Simulation summary

Ru2NiCuAl2 [P4mm], at 20 GPa | PBEsol | density of states within about 0.4 eV of the Fermi level: 0.777 states/eV per atom
CoCu<sub>3</sub> [Cmmm, No. 65] | HSE06 (remark: doubtful: it includes the strain energy of another functional's geometry) | formation energy: 0.10 eV/atom
Sr<sub>2</sub>Ir<sub>4</sub>InGe<sub>3</sub> [P-4m2, No. 115] | PBEsol | volume: 19.2 Å³/atom
cubic RbCdF3 [Pm-3m] | PBEsol | volume: 17.3 Å³/atom